ωB97X-D3(BJ) run on gaseous Al(OH2)⁺, singlet, cation of: aquaaluminium finished: ZPE = 0.643 eV
DD-RSH-CAM run on α-quartz silicon(IV) oxide [P3_221], Zr dopant on a Si site (ZrSi) (remark: less sure for a partly filled d or f shell; the carriers may be the host's own; a charge may not be stable; the host's gap may be too wide) finished: double donor level (2+/+) above Ev = 1.78 eV, double donor level (2+/+) below Ec = 9.14 eV